Calculated properties

When orthorhombic Pt1 Ru3 in Pmm2, orthorhombic (-0.8% uniaxial strain along [010]) is calculated with PBEsol, the maximum first-shell Ru–neighbour separation r_max is 2.760 Å and the average lateral strain is 0.231 %.

We ran r²SCAN on monoclinic Rh1 Ru1 in C2, monoclinic (at 8 GPa) and found that its maximum first-shell Ru–neighbour separation r_max is 2.690 Å and its change in cell volume is -2.381 %.